Crystal	Space group	Case	Functional	Remark	Result
Ni/Si-terminated NiSi(010) with one Ni atom 5.0 Å below the surface replaced by Ag	-	axes b < a < c	rev-vdW-DF2	this method missed its lab check on pure metals	Ag-for-Ni substitutional energy E$_{subst}$ (reference states: pure solid Ag, pure ferromagnetic solid Ni) 2.31 eV
Si-Si bond rupture of SiH$_2$-Si under attack by HF$_2$⁻ (with NH$_4$⁺) in aqueous solution, on an edge of a ten-atom cage of silicon with H caps, as on a (100) face (cluster model)	-	3 further explicit waters, etchant at 1 mol/L, its parts already together, associative path	ωB97M-V/SMD//B3LYP-D4	this method missed its lab check; no saddle was found, so a constrained structure stands in for it	G$_{rel}$ of the second TS (Si–Si bond rupture, 25 °C, zero at the isolated reactants) 100.8 kJ mol⁻¹
hafnium diboride (HfB$_2$)	P6/mmm, #191	vacancy-assisted Fe migration, on Hf's site, paired with a vacancy of Hf	PBEsol on r2SCAN geometries	the same calculation in r2SCAN missed its lab check; may not be converged with the cell's size; an upper bound	extrinsic diffusion activation energy (fixed vacancy concentration) 5.15 eV
hexagonal lanthanum oxide	-	complex of an Al atom occupying a La lattice site and a vacant La site, charge -3, C1 but nearly Cs symmetry, local vibrational mode: the highest of 4	r2SCAN meta-GGA	-	fraction of the mode's kinetic energy localized on the defect's Al atom 0.45; modal KE fraction (O neighbour, 1.78 Å from defect Al) 0.27; modal KE fraction (O neighbour, 1.79 Å from defect Al) 0.18; modal KE fraction (O neighbour, 1.81 Å from defect Al) 0.03; polar angle θ of the displacement relative to c (defect Al) 46 °
a bilayer of α-In2Se3-type Ga2Te3 (fourfold side down) on α-In2Se3-type Ga2Te3 (fourfold side up) in AcBbA BcCaB stacking	-	sites lettered from the bottom, anions in capitals	optB86b-vdW	not checked against measurements; rough, as the gap is nearly or fully closed; a layer's own planes slip at some shifts, so it may keep its form only by symmetry; sensitive to the choice of valence shells	vertical separation between the closest atomic planes of neighboring layers 3.392 Å
amorphous SiO2 with 4.1 OH per nm²	-	surface O atom (bonded to Si, and to Sn of the adsorbate; 0.3 Å below the adsorbate-free surface's top heavy atom; one of 2 alike) beside the adsorbed product of the step O-H* + O-SnBr3* → (O)2SnBr2* + HBr (earlier: SnBr4 binds at O-H and loses Br as HBr), coverage 0.69 per nm²	PBEsol ΔSCF on r2SCAN+rVV10 geometries	its lab check passed, but had no case like this; one small patch, and a learned potential made the glass; the surface is metastable, as it has a lower form; the product may have lower forms	O 1s BE (vs. E$_{vac}$ of the adsorbate-free surface, one-point calibration to experiment) 537.68 eV; O 1s relative binding energy (substrate line set to zero) -0.49 eV
wurtzite aluminum nitride	P6$_3$mc, #186	complex of a C atom occupying a N lattice site and a Ga atom occupying an Al lattice site, charge +1, spin 1, about C1 symmetry, nucleus: N with 4 Al at 1.85 to 1.93 Å, 3.14 Å from the atom with the most spin	DD-PBE0 on HSE06 geometries	-	isotropic hyperfine parameter A$_{iso}$ of ¹⁴N 1.95 MHz; axial part b of the ¹⁴N hyperfine interaction (A∥ = a$_{iso}$ + 2b) 1.67 MHz; e²Qq/h (¹⁴N) 0.44 MHz; net unpaired spin inside the atomic Voronoi polyhedron 0.057 electrons
short-circuited Ru(0001)/ZrO$_2$(111)/Ru(0001) capacitor with a polar Pca2_1 film	-	6 cation planes thick, hcp Ru strained to fit the film, abrupt single-domain model, polarization counted from cubic fluorite, with 1/2 O removed and 1/2 F added for each outermost cation at its top interface	PBEsol on r2SCAN+rVV10 geometries	not checked against measurements; such voltages were far off in lab checks, mostly with the wrong sign	built-in bias V$_{bi}$ (TE minus BE electron barrier, D = 0) -0.13 V
amorphous Ga-Zn oxide (Ga:Zn = 1:2)	-	O atom (bonded to 1 Ga and 3 Zn; 2.86 Å from the defect) at an O vacancy (charge 0; the missing O was bonded to 1 Ga and 2 Zn; nearest metals Zn at 1.6 Å, Zn at 1.6 Å, Ga at 1.6 Å, Zn at 3.3 Å and Zn at 3.4 Å)	r2SCAN meta-GGA	not checked against measurements; a learned potential made the glass; with the core hole its sign may differ	ΔE$_B$(O 1s, initial state) with respect to the pristine-film O average -0.18 eV; change in the atom's initial-state O 1s binding energy on introducing the defect -0.17 eV
amorphous InGaZnO$_4$ with 6.9 OH/nm²	-	band of the bend of OH bonded to Ga and Ti (the higher in wavenumber of 2 such; one mode per cell) at the reacting site after the step O-H* + TiCl4 → O-TiCl3* + HCl, 1.2 nm² cell	r2SCAN+rVV10	not checked against measurements; one small patch, and a learned potential made the glass; the product may have lower forms	IR intensity per cell from the dynamic dipole normal to the surface 31 km/mol
silicon carbodiimide nitride (Si$_2$CN$_4$)	Aea2, #41	P in an interstitial position	G0W0@r2SCAN + r2SCAN relaxation energies	a lower state may be missing; an unsure finite-size correction; a charge may not be stable; the host's gap may be too narrow; not converged with the cell's size; not checked against measurements	triple donor level (3+/2+) above E$_v$ 1.41 eV; double donor level (2+/1+) above E$_v$ 1.13 eV
polar orthorhombic (Pca21) HfO2 with Ti on 6.25% of the cation sites	-	clamped to the polar phase's (001) plane at +2% biaxial strain, in its own lowest orientation, one quasi-random Hf30Ti2O64 cell	HSE06 on r2SCAN+rVV10 geometries	not checked against measurements	HOMO energy relative to the polar Pca2_1 film, anion-aligned -0.01 eV; lowest unoccupied level relative to that of the polar Pca21 film, aligned at the anions 0.00 eV